gas-phase reaction TeH(NMe2) → Te + HNMe2 | r2SCAN-D4//PBE0-D3(BJ) (remark: not checked against measurements; spin-orbit coupling is treated only roughly) | ΔrH(298 K) 55.9 kJ/mol